First-principles data

Formula & Symmetry & Theory & Absorptive part of the interband relative permittivity at 3 eV & Absorptive part of the interband relative permittivity at 5 eV \\
\hline
TbCo2Si2 & I4/mmm, No. 139 & r²SCAN & 12 & 7.2 \\